DFT results

RPBE//r2SCAN+rVV10 gives the ligand transfer F* + AlCl(CH3)2 → Cl* + AlF(CH3)2, which hands Cl to a top In atom (originally bonded to 3 O and 3 F) on surface-fluorinated bixbyite In₂O₃(111) (F coverage: 3.4 atoms/nm²) (A = 1.78 nm² per surface cell) (remark: not checked against measurements) an overall reaction energy, separated reactants to separated products of -0.39 eV, a final-state energy before desorption, relative to the separated reactants of -1.26 eV and a desorption energy of the volatile product of 0.87 eV.
r2SCAN molecular dynamics predicts that the recoil ejection of Pt from the surface of clean (100)-oriented platinum surface (outward impulse perpendicular to the surface on the uppermost Pt atom with 8 Pt–Pt bonds to the slab, recoil energy 7.418 eV, 0 K cell of area 1.23 nm², single simulation) has a height gained by the platinum atom after 21.64 fs of 0.58 angstrom, a height gained by the platinum atom after 39.55 fs of 1.02 angstrom, a height gained by the platinum atom after 63.12 fs of 1.56 angstrom, a height gained by the platinum atom after 85.58 fs of 2.00 angstrom, a height gained by the platinum atom after 118.26 fs of 2.53 angstrom and a height gained by the platinum atom after 160.26 fs of 3.04 angstrom.
PBEsol ΔSCF on r2SCAN geometries gives the (Y(La)–Zr(La)) defect complex in hexagonal lanthana (P3̄m1, #164) (charge +1, on the O site with 4 La at 2.37 to 2.45 Å, atom: O with 1 Zr at 2.18 Å, 1 Y at 2.52 Å and 4 La at 2.67 to 3.23 Å, 2.2 Å from the defect) (remark: such values missed their lab check) an O 1s core-level shift relative to the same site in the perfect crystal of 0.47 eV and an O 1s core-level shift with respect to the site-averaged pristine bulk value of 0.21 eV.
r2SCAN ΔSCF gives a Ga atom (with a share of the trapped electrons; neighbours O at 1.88 and 1.99 Å; H at 1.58 Å; nearest metal Ga at 2.40 Å; 1.0 Å from the defect) at an O vacancy with one H 2.3 Å away (charge -1; as H on metal; the missing O was bonded to 3 Ga; the metals nearest to the vacant site are Ga at 1.0 Å, Ga at 1.7 Å, Ga at 3.0 Å, Ga at 3.5 Å and Ga at 3.6 Å) in Ga₂O₃ in the amorphous state (remark: not checked against measurements; a learned potential made the glass; metals trap two of the electrons; includes a lasting rearrangement of the glass; without the cell's charged background, about 0.2 eV higher per unit of positive charge) a Ga 2p BE shift vs. mean Ga BE of the defect-free film of -0.36 eV.
ωB97M-V//r2SCAN+rVV10 predicts that the reaction Ga(CH3)2* + H* → GaCH3* + CH4(g) (elimination from an adsorbed fragment; the group's CH3 leaves with the other site's H) at two bonded surface atoms (Al-H and N-Ga(CH3)2) on otherwise bare AlN(101̄0) (lateral cell area of 1.23 nm²) (remark: not checked against measurements; the surface rearranged as it relaxed) has a reaction energy to the separated products of 0.93 eV, an E_rxn, adsorbed final state, no desorption of 0.54 eV and a desorption energy of the gas-phase product of 0.39 eV.
DFT-r2SCAN predicts that the recoil ejection of O from the surface of adsorbate-free monoclinic HfO₂(1̄11) (O knocked outward at 0° to the surface normal, starting 1.94 Å below the highest atom, 4 O-Hf bonds to the substrate, 1.31 nm² supercell at 0 K) (remark: not checked against measurements) has a rigid dissociation energy for loss of neutral O (no atoms relaxed) of 9.57 eV.
DFT-r2SCAN gives the Ag(Zr) defect in HfZrO₄ (HZO) (P1̄, #2) (ordered alloy) (remark: the spin is unsure) an unpaired-electron count n_unp at a net charge of +1 of 0.0, an unpaired-electron count n_unp at a net charge of -1 of 0.0, an unpaired-electron count n_unp at a net charge of -2 of 1, an unpaired-electron count n_unp at a net charge of -3 of 0.0 and an Ag local moment for q = -2 (PAW sphere) of 0.47 μB.
DFT-r2SCAN predicts that an O atom (bonded to 4 Zn; 2.88 Å from the defect) at an O vacancy (charge +2; the missing O was bonded to 1 Ga and 3 Zn; nearest metals Zn at 2.3 Å, Zn at 2.4 Å, Zn at 2.5 Å, Ga at 3.1 Å and Zn at 3.4 Å) in amorphous Ga-Zn oxide (Ga:Zn = 1:5) (remark: not checked against measurements; a learned potential made the glass; includes a lasting rearrangement of the glass; without the cell's charged background, about 0.2 eV higher per unit of positive charge; with the core hole its sign may differ) has an initial-state O 1s binding energy relative to the average for oxygen in the defect-free film of -0.15 eV and an O 1s binding energy shift in the initial-state approximation, relative to the same atom without the defect of 0.29 eV.
LAK with a full core hole on r2SCAN geometries gives an O atom (neighbours Ga at 1.86 Å (which has 4 O), Ga at 1.86 Å (4 O), Ga at 1.88 Å (4 O)) in low-density amorphous InGaZnO₄ (5.24 g/cm³) (defect-free, melt-quenched sample 7, broadened by 1 eV, energy scale aligned to the experimental peak of ZnO) (remark: such values missed their lab check; a learned potential made the glass) an onset energy of the oxygen K-edge NEXAFS spectrum at the 0.25 Mb level of 533.09 eV, an O K-edge XAS centroid (528–548 eV) of 539.01 eV and an energy of the absorption maximum in the single-peaked O K-edge spectrum of 535.8 eV.
DFT-r2SCAN predicts that ZrC (zirconium monocarbide) (Fm3̄m, #225) (under (110)[11̄0] shear, all other stress components relaxed) (remark: past the first instability in r2SCAN) has a minimum eigenvalue of the acoustic tensor at 14% shear strain of 103.3 GPa and a minimum eigenvalue of the acoustic tensor at 24.5% shear strain of 25.7 GPa.
ωB97M-V//PBE0-D3(BJ) predicts that the gas-phase reaction CH3C(CH3)NCHCH2 → CH3C(CH3)NH + C2H2 (remark: not checked against measurements) has a reaction enthalpy at 298 K of 142.7 kJ mol⁻¹.
r2SCAN-D4/SMD//B3LYP-D4 gives the aqueous cleavage of the Si-O bond of SiH(SiH3)2-OH (a cluster model of silicon) by F⁻ (3 further explicit waters, etchant at 1 mol/L, associative path) (remark: this method missed its lab check; the change with temperature is unreliable; rough, as its top isn't a saddle) a lg(k/s⁻¹) per bond from Eyring theory at 80 °C and c(etchant) = 1 mol/L of -1.0.
harmonic transition-state theory on r2SCAN+rVV10//rev-vdW-DF2 gives the reaction Si2H6* → 2 SiH3* on Mo(321) precovered with 5.4 Si per nm² (1.11 nm² cell) (remark: the same calculation in rev-vdW-DF2 missed its lab check on clean surfaces' barriers; the barrier may be far too high, as the top wasn't joined to the reactant; no saddle, as the path falls straight to the products; further bonds break past the saddle) a log10 of the reaction probability per gas-surface collision at 300 °C of 0.0.
ωB97X-D3(BJ) predicts that an intermediate complex in the ligand exchange W(CH₃)₆ + Zn(C₂H₅)₂ → W(C₂H₅)(CH₃)₅ + Zn(C₂H₅)(CH₃) in the gas phase (singlet state, old and new bonds both present) has a d(Zn–C) for the bond formed by the reaction of 2.17 angstrom and a MBO(Zn–C) for the bond formed during the reaction of 0.38.
BEEF-vdW on rev-vdW-DF2 geometries gives an ordered monolayer of the phosphonic acid C8H19O3P (R-PO(OH)2 → RPO3H* + ½ H2, R = octyl) on bare RuAl(110) (3.19 molecules per nm², 2 per cell) (remark: this kind of calculation missed its lab check; r2SCAN+rVV10's magnetism here may be an artefact; such changes were mostly too negative) a coating-induced work function change of -1.28 eV.
ωB97X-V gives the gas-phase oxidative addition Ru(PhEt) + SiHCl3 → RuH(SiCl3)(PhEt) (PhEt: ethylbenzene) a Hirshfeld partial charge on the Ru atom of the first reactant of 0.20 e.
r2SCAN+rVV10 gives the reaction O-Ni(acac)* + H2O + H2O → O-Ni(OH)* + Hacac + H2O (co-reactant's ligand exchange; following O-H* + Ni(acac)2 → O-Ni(acac)* + Hacac; the grafted Ni is bonded to one O and one OH of the surface) on low-cristobalite SiO₂(101) with 4.9 single silanol groups per square nanometre (lateral cell area of 1.63 nm²) a product-state bond length of the newly formed Ni–O bond of 1.80 angstrom.
ωB97M-V/SMD//B3LYP-D4 predicts that neutral Mo–O bond hydrolysis in MoO₂(OH)–OMoO₂OH (MoO₃ cluster model) in water (no further explicit solvent waters, etchant at 1 M, hydrolysis pathway) (remark: this method missed its lab check; includes the metal's uptake of water; the metal may hold too few waters; forms with a further bridge, which can be much lower, were left out) has a Gibbs free energy of the reactant complex relative to the separated reactants at 25 °C of 7.6 kJ mol⁻¹, a ΔG‡ (Mo–O cleavage, 25 °C, vs. separated reactants) of 32.5 kJ mol⁻¹ and a ΔG of the product complex vs. separated reactants (25 °C) of 28.1 kJ mol⁻¹.
DFT-r2SCAN predicts that a free-standing 2.9 nm thick (0001) film of Re (P63/mmc) (13 atomic layers, 300 K, current along [1-100]) (remark: not checked against measurements; a lower magnetic state may have been missed) has a ballistic conductance divided by width (Gb/W) of 40.9 G₀/nm, a Sharvin conductance per unit cross section GSh/A of 1.09 ×10¹⁵ S/m², a ballistic conductance per area normalized to the bulk value of 0.982 and a conductivity relative to bulk at the same constant relaxation time of 0.950.
harmonic transition-state theory on RPBE//rev-vdW-DF2 gives the reaction Mo((CH3)3CN)2(N(CH3)2)2* → Mo(CH3C(CH2)(CH3)N)((CH3)3CN)(N(CH3)2)2* + H* on Si-terminated Mo3Si(110) (remark: the reactant is unbound in this method, so this means little) a log10 of the rate constant of the forward reaction in s⁻¹ at 200 °C of -0.7, a log10 of the rate constant of the forward reaction in s⁻¹ at 300 °C of 1.8 and a log10 of the rate constant of the forward reaction in s⁻¹ at 400 °C of 3.5.
RPBE//rev-vdW-DF2 gives the reaction Ir(EtCp)(chd)* → Ir(chd)* + (EtCp)* on Ir(111) precovered with 5.0 O per nm² (1.61 nm² cell, chd: 1,3-cyclohexadiene) (remark: an adsorbed state may be short-lived; DFT didn't follow the whole path; the reactant is unbound in this method, so this means little) an intrinsic activation energy of the surface step, from the adsorbed reactant of 1.87 eV.
r2SCAN-D4/SMD//B3LYP-D4 predicts that the cleavage by H₃PO₄ of the Si–N bond of Si(SiH₃)₂(NH₂)–NHSiH₃, a silicon-rich silicon nitride cluster, in aqueous medium (3 extra explicit H2O, [etchant] = 1 M, associative pathway) (remark: this method missed its lab check) has a Gibbs free energy of the reactant complex relative to the separated reactants at 25 °C of -5.9 kJ mol⁻¹, a ΔG for forming the first intermediate, an adduct, from the separate reactants at 25 °C of -17.8 kJ mol⁻¹, a G_rel of the 2nd TS (H transfer, 25 °C, reference: reactants at infinite separation) of -10.0 kJ mol⁻¹, a second-intermediate free energy referenced to the free reactants (adduct, 25 °C) of -28.6 kJ mol⁻¹ and a ΔG of the product complex vs. separated reactants (25 °C) of -26.6 kJ mol⁻¹.
DFT-HSE06 predicts that the Ni(Ti) defect in anatase (titania) (net magnetization 1 μB (q = +1), 0 μB (q = 0)) (remark: the same atoms are lower as another defect; a lower electronic state was found; such energies were too low in their lab check) has a vertical optical emission energy, conduction band to defect, charge +1 before capture of 1.48 eV.
DFT-r2SCAN predicts that an O atom (bonded to 3 In and 1 Zn; 3.51 Å from the defect) at an O vacancy holding two H (charge +2; as one H on metal and a hydroxyl; the missing O was bonded to 3 In and 1 Zn; nearest metals Zn at 1.9 Å, In at 2.1 Å, In at 2.2 Å, Ga at 3.7 Å and In at 3.8 Å) in amorphous In-Ga-Zn-O (In:Ga:Zn = 2:1:2) (remark: such values missed their lab check; a learned potential made the glass) has a ¹⁷O NMR quadrupolar coupling parameter C_Q of -2.47 MHz and an electric-field-gradient (EFG) asymmetry η of 0.24.